DFT results

NaV3(SO4)2(OH)6 (R-3m) by r2SCAN+U -> E$_{VBM}$ − E$_{VBM}$(opposite spin) 1.97 eV, width of the fully spin-polarized energy window above the CBM 1.34 eV
SrVO3 (P21/m) by r2SCAN+U -> E$_{VBM}$ − E$_{VBM}$(opposite spin) 2.31 eV, width of the fully spin-polarized energy window above the CBM 0.66 eV
Ba5Os3O15Cl (P63cm) by r2SCAN -> E$_{VBM}$ − E$_{VBM}$(opposite spin) 1.23 eV, width of the fully spin-polarized energy window above the CBM 0.03 eV
MgOsF6 (R-3) by r2SCAN -> E$_{VBM}$ − E$_{VBM}$(opposite spin) 0.63 eV, width of the fully spin-polarized energy window above the CBM 2.16 eV